Formula  Symmetry  System  Functional  Remark  Energy of substitution [eV]
Ga2AgSe4  P-42m, No. 111  Au substituting for Ag, 1 out of 4  DFT-HSE06  -  0.35
Al4AgCo2  R3m, No. 160  Pt substituting for Co (3-fold site), 1 out of 8  DFT (LDA)  doubtful: it includes the strain energy of another functional's geometry  -1.36
Ga2In  Fd-3m, No. 227  Pb substituting for In, 1 out of 8  AM05  doubtful: it includes the strain energy of another functional's geometry  0.03
Nb2CuAl3  R-3m  Pb substituting for Al, 1 in 12  PET-MAD-S 1.6 (machine-learned potential)  -  2.78
ordered Si0.5Ge0.25Sn0.25  Fmm2, No. 42  B substituting for Si, 1 out of 16  DFT-r2SCAN  doubtful  0.83
V2Ta2SrO11  Cm, No. 8  Nb substituting for Ta (site 2 of 2), 1 out of 4  DFT-PBEsol  -  0.71
wurtzite boron nitride  -  As substituting for N, 1 out of 36  DFT-HSE06  doubtful: it includes the strain energy of another functional's geometry  10.00
CuTa2S4  P3m1, No. 156  Br substituting for S (site 4 of 4), 1 out of 16  PET-MAD-S 1.6 (machine-learned potential)  doubtful: it includes the strain energy of another functional's geometry  1.39
Ti3NSe  Cmcm, No. 63  Te substituting for Se, 1 out of 6  DFT-PBEsol  -  1.51
wolframite-type MgWO4  P2/c  As substituting for W, 1 in 8  DFT (LDA)  doubtful: it includes the strain energy of another functional's geometry  6.95
GaCo3Hf3  Cmcm, No. 63  Si substituting for Ga, 1 out of 6  WC  doubtful: it includes the strain energy of another functional's geometry  -0.64
Rb3OI  Pm-3m, No. 221  Te substituting for I, 1 out of 7  DFT-r2SCAN  -  0.86
Ca2LiNTe  P4/mmm, No. 123  Pb substituting for Li, 1 out of 6  MS1  doubtful: it includes the strain energy of another functional's geometry  2.59
Sb6Se4Te5  C2/m  Cl substituting for Se (3-fold site), 1 in 12  r²SCAN+D3(BJ)  -  -0.30
HfRu3C  Pm-3m  P substituting for C, 1 in 8  DFT-PBEsol  -  1.23
AsP  R-3m, No. 166  Te substituting for P, 1 out of 26  rMS-RPBEl  doubtful: it includes the strain energy of another functional's geometry  1.27
HfCoGe2  P4/nmm  W substituting for Hf, 1 in 8  DFT-PBEsol  -  2.36
LiNbO3-type ZnGeO3  R3c  Nb substituting for Ge, 1 in 8  optPBE-vdW  doubtful: it includes the strain energy of another functional's geometry  -2.65
FeGa3  P42/mnm  Ta substituting for Fe, 1 in 8  DFT-r2SCAN  doubtful  1.54
Pd6AgYO8  Pm-3, No. 200  F substituting for O, 1 out of 16  DFT-PBEsol  -  0.18
Hf2Zr3C5  C2/m  N substituting for C (next to 4 Hf and 2 Zr), 1 in 15  DFT-r2SCAN  -  -2.20
CoRuMoSi3  R3m, No. 160  Mn substituting for Mo (4-fold site), 1 out of 6  DFT-HSE06  -  1.72
NiBa3N2O  P4/mmm, No. 123  Cl substituting for O, 1 out of 4  r²SCAN+rVV10  -  1.38
1T-titanium ditelluride  P-3m1, No. 164  Ir substituting for Ti, 1 out of 9  DFT-r2SCAN  doubtful: it includes the strain energy of another functional's geometry  1.95